{"compound": "hafnium pentatelluride (HfTe5)", "space_group": "Cmcm", "system": "ultrathin sheet, 2 ML", "method": "PBE+D3(BJ)", "mean distance to the closest neighbouring atom [Å]": 2.893, "thickness t measured between outermost atomic centres [Å]": 12.39, "mean layer spacing [Å]": 7.163}
{"compound": "TiFeB2", "space_group": "Pmn2_1", "system": "(110) slab, 8.0 Å thick layer", "method": "GGA-PBE", "remark": "not the ground state", "mean distance to the closest neighbouring atom [Å]": 1.957, "slab thickness between the outermost nuclei [Å]": 7.026, "minimum distance between any two atoms [Å]": 1.747}